Computed values

Within GGA-PBEsol, WTi2O6 (C2) is found to have a density of states N(E) averaged over approximately E_F ± 0.4 eV of 0.509 states/eV per atom, a near-E_F spin polarization of 8.81 %, a modulus of rigidity (Hill average) of 9.01 GPa, a VRH-averaged elastic modulus E of 25.93 GPa, a highest spin magnetic moment among all atomic sites of 0.306 Bohr magnetons and a Hill-averaged Poisson ratio of 0.439.
Within PET-OMAD-S (machine-learned potential), alpha-PbO2-type GeO2 (Pbcn) (+1.8% shear strain between [001] and [010]) is found to have an elastic strain energy of 1.154 meV per atom and a shear stress of 2.225 GPa.
RuAsP (Pmn21) was studied in rev-vdW-DF2, where its theoretical bandgap energy equals 0.45 eV. Experimentally, RuAsP (phase not stated) has a band gap of 0.8 eV.
Within PET-OMat-S (machine-learned potential), SnInAuZr (Pmmm, No. 47) is found to have a K_0 of 91 GPa.
Within revTPSS, ZrBaSe2 (P63/mmc, No. 194) is found to have a density of states N(E) averaged over approximately E_F ± 0.2 eV of 0.747 states/eV per atom.
ordered Ge0.125Si0.875 (I-42m, No. 121) ((001) biaxial strain, ε = +1%) was studied in revTPSS, where its elastic strain energy equals 0.835 meV per atom and its average in-plane stress (tensile positive) equals 1.608 GPa.
AlZnRbBr6 (P312, No. 149) was studied in HSE, where its m_e* equals 0.37 m₀.
Ni5AuSn6 (R-3) (-1.5% biaxial strain in the (0001) plane) was studied in SevenNet-l3i5 (machine-learned potential), where its lowest ω_opt(Γ) (< 0 if imaginary) equals 50.38 cm^-1.
Pd2MgCaSi2 (P-3m1, No. 164) was studied in PET-OMAD-S (machine-learned potential), where its K_0 equals 86 GPa.
Y2ScInN4 (Pmm2) (-3.6% uniaxial strain along [001]) was studied in HSE, where its theoretical E_g (direct) equals 1.729 eV.
Within WC, ZrTiSi (P-62m) is found to have a density of states N(E) averaged over approximately E_F ± 0.2 eV of 0.675 states/eV per atom.
ordered Sn0.5Ge0.5S2 (P21, No. 4) was studied in rVV10, where its m_e* equals 0.35 m₀.
Within r²SCAN, LiSrSb (P4/nmm) is found to have a theoretical E_g (direct) of 1.082 eV.
Within HSE, PtRhTi2Si2 (P-6m2, No. 187) is found to have a theoretical bandgap energy of 0.00 eV.
YScAl2N4 (P4/mmm) was studied in GGA-PBEsol, where its theoretical E_g (direct) equals 0.531 eV.
Al4CN2O (I-42m, No. 121) was studied in GGA-PBEsol, where its formation energy from the elements equals -1.36 eV atom⁻¹.